Simulation summary

| crystal | symmetry | system | theory | remark | highest Γ-point phonon frequency [cm-1] |
|---|---|---|---|---|---|
| Cd2HgS3 | I-4m2 | -1% biaxial strain in the (001) plane | Stillinger-Weber (force field) | without LO-TO splitting | 378 |